Computed values

## gas-phase Si2H6 activation by IrCl(CO)3 through oxidative addition to yield Ir(SiH3)2Cl(CO)3
ωB97M-V//ωB97X-D3(BJ) results
remark: this method missed its lab check on activation energies
enthalpy of activation at 298 K (singlet pathway, from separated reactants): 41.3 kJ/mol

## bare Ru(0001) against amorphous Si3N4 having 4.3 NH2 and 4.3 NH sites per nm², initial uptake of bis(ethylcyclopentadienyl)ruthenium after the inhibitor 1-hexyne (100 Pa; a layer with a one-molecule gap in each cell wherever it stays), precursor gas at 10 Pa
transition-state theory on r2SCAN+rVV10 (no better than guessing on published processes) results
remark: this method missed its lab check on sticking probabilities; first steps on ideal surfaces, not a film's selectivity; one patch of a glass that a learned potential made; the slab has a lower form; this approach missed its lab check on selectivity; uptake on Ru(0001) is rough; uptake on Si3N4 is rough
log10 of the ratio of the uptake rate on Ru(0001) to that on Si3N4 at 150 °C: -2.0
log10 of the ratio of the uptake rate on Ru(0001) to that on Si3N4 at 250 °C: -1.7
log10 of the ratio of the uptake rate on Ru(0001) to that on Si3N4 at 350 °C: -1.4

## anatase TiO2 (I41/amd), Fe on Ti's site, charge +1, spin 3/2, about D2d symmetry, nucleus: O with 3 Ti at 1.88 to 1.99 Å, 4.21 Å from the atom with the most spin, mean of 4 alike
DFT-HSE06 results
remark: a lower, rearranged state exists
¹⁷O HFC principal value A_ii (lowest in magnitude): -0.07 MHz
¹⁷O principal hyperfine coupling constant (middle by magnitude): -0.18 MHz
¹⁷O principal hyperfine coupling constant (largest in magnitude): 0.88 MHz
core correction A_1c to the ¹⁷O Fermi-contact hyperfine coupling: -0.33 MHz

## Sc-doped tetragonal (P42/nmc) Hf0.5Zr0.5O2 with Sc on 6.25% of cation sites and compensating vacancies on 1.56% of O sites, -3% biaxial strain relative to the polar phase's (001) plane, lowest-energy orientation for this phase, one Hf15Zr15Sc2O63 SQS cell
DFT-r2SCAN results
remark: the same calculation in r2SCAN+rVV10 missed its lab check
orientationally averaged static dielectric constant, clamped cell: 48.6
through-thickness static dielectric constant κ at constant strain, for a film with its fourfold axis along the normal: 18.3
lowest principal static κ at fixed strain: 18.3
second-largest principal static permittivity at constant strain: 54.2
greatest principal value of the static relative permittivity tensor at zero strain change: 73.5

## reaction ring-C6* → chain-C6* on Ru/Si-terminated CsCl-type RuSi(110), chain-C6: a chain of bare carbon atoms, ring-C6: a ring of bare carbon atoms
harmonic transition-state theory on r2SCAN+rVV10//rev-vdW-DF2 results
remark: the same calculation in rev-vdW-DF2 missed its lab check on barriers; the surface itself rearranges
log10 of the forward rate coefficient in s⁻¹ at 200 °C: -2.1
log10 of the forward rate coefficient in s⁻¹ at 300 °C: 0.7
log10 of the forward rate coefficient in s⁻¹ at 400 °C: 2.6

## cleavage of one N atom from adsorbed CH3NC(CH3)N to form CH3CNCH3* and N* on the Sc/Si termination of ScSi(010) (axes chosen so that c < a < b)
harmonic transition-state theory on r2SCAN+rVV10//rev-vdW-DF2 results
remark: the same calculation in rev-vdW-DF2 missed its lab check on barriers; the program warned about an electronic state
log10 of the forward rate coefficient in s⁻¹ at 200 °C: 1.1
log10 of the forward rate coefficient in s⁻¹ at 300 °C: 3.0
log10 of the forward rate coefficient in s⁻¹ at 400 °C: 4.3
log₁₀(k_−1/s⁻¹), reverse step, per site with θ = 1 for each reacting adsorbate, T = 300 °C: 8.6

## gas-phase reaction Lu(NMe2)3 → LuH(NMe2)2 + MeN=CH2
transition-state theory on r2SCAN-D4//PBE0-D3(BJ) results
remark: not checked against measurements; the saddle lies below the separated products
log10[k∞(200 °C)/s⁻¹]: -1.8
log10[k∞(300 °C)/s⁻¹]: 1.8
log10[k∞(400 °C)/s⁻¹]: 4.4

## (101)-oriented α-cristobalite SiO2 with a single-silanol surface concentration of 4.9 × 10¹⁴ cm⁻², Hf atom (in CH4Cl2HfN; bonded to N and 2 Cl, and to 2 O of the surface) of the adsorbed product of the step O-HfCl3* + MeNH2 → O-HfCl2(NHMe)* + HCl (earlier: HfCl4 binds at O-H and loses Cl as HCl), adsorbed at an areal density of 0.61/nm²
PBEsol ΔSCF on r2SCAN+rVV10 geometries results
remark: its lab check passed, but had no case like this; its calibration, in a metal, may not carry over; the product may have lower forms; less sure for a transition metal in a compound
E_B(Hf 4f7/2) (adsorbate-free surface E_vac = 0, calibrated to one experimental line): 22.47 eV

## amorphous Si3N4 with 4.3 NH2 and 4.3 NH per nm², reaction N-H* + MoCp2H2 → N-MoH2(C5H5)* + CpH (MoCp2H2 = bis(cyclopentadienyl)dihydridomolybdenum) at a full inhibitor layer of acetylacetone (enol) (bound by Hacac + NH2* → C5H7O2* + NH3; 3.4 per nm²), less one molecule per cell,, 1.16 nm² cell, gas at 10 Pa
transition-state theory on optB88-vdW//r2SCAN+rVV10 results
remark: not checked against measurements; a spectator ligand has slipped on or left its metal; its edge-sharing tetrahedra may be unusually reactive; one patch of a glass that a learned potential made; the slab has a lower form; with estimated vibrations
Arrhenius parameter E_a for the rate constant from the adsorbed state at 250 °C: 3.02 eV
log10 of the first-order rate constant for reaction of the adsorbed species, in s⁻¹, at 250 °C: -17.6
log k_b (base 10, backward reaction, s⁻¹) at 250 °C: 11.9
log10 of the reactive sticking coefficient at 250 °C: -26.8

## surface formed by adsorbing HF on bare GaN(10-10) at an areal density of 6.1 nm⁻², 0.99 nm² slab cell
r2SCAN+rVV10 results
remark: from a provisional projection
initial mean ICOHP of intact N–Ga backbonds, surface N later bonded to 1 added H: -7.05 eV
post-modification mean ICOHP of surviving back bonds to Ga at surface N bonded to 1 added H: -5.64 eV

## amorphous In-Ga-Zn oxide (In:Ga:Zn = 3:1:2), O atom (neighbours Ga at 1.90 Å (which has 4 O), Zn at 1.96 Å (3 O), Zn at 2.08 Å (4 O), In at 2.26 Å (5 O); 2.98 Å from the defect) at an O vacancy (charge +2; the missing O was bonded to 1 In and 2 Zn; nearest metals Zn at 2.2 Å, In at 2.6 Å, Zn at 2.9 Å, Zn at 3.2 Å and In at 3.2 Å)
LAK with a full core hole on r2SCAN geometries results
remark: such values missed their lab check; a learned potential made the glass
defect-induced shift of the same atom's O K-edge onset: 0.28 eV
O K-edge XAS spectral centroid relative to that of the same atom in the absence of the defect: 0.01 eV

## rutile GeO2 (P4_2/mnm, no. 136), Si dopant on a Ge site (Si_Ge)
DD-RSH-CAM results
emission FWHM at room temperature for electron capture in charge state +1: 0.81 eV

## TaSi2 (tantalum silicide) (P6_222, no. 180), vacancy-mediated migration of Ti, Ta-site substitutional–vacancy pair, vacancy also on the Ta site
PBEsol on r2SCAN geometries results
remark: the same calculation in r2SCAN missed its lab check; an upper bound
activation energy of diffusion at a fixed vacancy concentration: 5.56 eV

## Cu at the Rh(111)/α-quartz SiO2(0001) coincidence interface with O-terminated SiO2, optimal segregation site, A = 0.81 nm² per solute, coincidence lattice of 13:4 surface meshes, azimuthal rotation 13.9°, SiO2 strained by -1.5% and -1.5%
DFT-r2SCAN results
remark: an idealized interface, with no sites tried inside the SiO2
nearest Rh neighbour distance from the Cu solute: 2.61 Å
nearest O neighbour distance from the Cu solute: 3.01 Å
nearest Si neighbour distance from the Cu solute: 3.42 Å
Bader charge of the copper solute: 0.28 e
copper solute atomic volume from Voronoi analysis: 15.9 Å³

## asymmetric 92° grain boundary (1 1 1)/(-1 5 -4) in C49 ZrSi2
DFT-r2SCAN results
remark: a lower structure may exist
excess volume per unit interface area: 0.40 Å
min. Si-Si interatomic distance, d_min: 2.28 Å
d_min(Si-Zr): 2.55 Å
min. Zr-Zr interatomic distance, d_min: 3.28 Å

## HfZrO4 (hafnium zirconium oxide) (Pc, no. 7), Sc dopant on a Hf site (Sc_Hf), polar orthorhombic phase, Hf and Zr in alternate (001) planes, charge -1, atom: O with 2 Zr at 2.10 to 2.24 Å, 1 Hf at 2.19 Å and 1 Sc at 2.19 Å, 2.2 Å from the defect
HSE06 ΔSCF on r2SCAN geometries results
remark: such values missed their lab check
O 1s BE shift referenced to the same crystallographic site in the pristine host: -0.44 eV
O 1s BE shift referenced to the mean over O sites in the pristine host: -0.19 eV